Calculations on the (10-10) surface plane of L11 NiCu (5.1 Å thin film) with DFT-PBE yield a surface energy of 1.92 J m⁻².
Calculations on the (11-20) surface plane of hR6-CaSi2 (9.7 Å thin film) with PBE+D3 (remark: doubtful: it includes the strain energy of another functional's geometry) yield a surface energy of 1.14 J m⁻².
Calculations on the (11-20) surface of NiCuIn (space group P3m1) (6.3 Å film) with DFT (LDA) yield a surface energy of 1.35 J m⁻².
With DFT-PBE, we obtain for the (110) surface plane of Co2GaSn (space group P4/mmm) (6.4 Å thin film) a surface energy of 0.89 J m⁻².
Calculations on the (100) surface plane of BaZn2P2 (space group I4/mmm) (4.0 Å thin film) with DFT-r2SCAN yield a surface energy of 0.66 J m⁻².
Calculations on the (110) surface plane of AlSb (11.0 Å thin film) with DFT-r2SCAN (remark: doubtful: it includes the strain energy of another functional's geometry) yield a surface energy of 0.65 J m⁻².
With MACE-MPA-0+D3(BJ) (machine-learned potential), we obtain for the (11-20) surface plane of Li4PCl (space group R-3m) (8.4 Å thin film) a surface energy of 0.61 J m⁻².
With PET-OMAD-S (machine-learned potential), we obtain for the (100) surface plane of Hf4AuCu (space group C2/m) (17.2 Å thin film) a surface energy of 2.42 J m⁻².
With DFT-PBE, we obtain for the (010) surface plane of Pb2SnS2Se (space group Cm) (8.5 Å thin film) a surface energy of 0.19 J m⁻².
With DFT-PBE, we obtain for the (001) surface plane of Ba5P4 (space group Pnma) (8.4 Å thin film) (remark: doubtful: it includes the strain energy of another functional's geometry) a surface energy of 0.36 J m⁻².
With DFT-PBE, we obtain for the (010) surface plane of CoCuAl2 (space group Cmmm) (9.8 Å thin film) (remark: doubtful: it includes the strain energy of another functional's geometry) a surface energy of 1.88 J m⁻².
Calculations on the (100) surface of Ni2GeSi (space group Pmn21) (8.4 Å film) with PET-OMat-S (machine-learned potential) yield a surface energy of 1.53 J m⁻².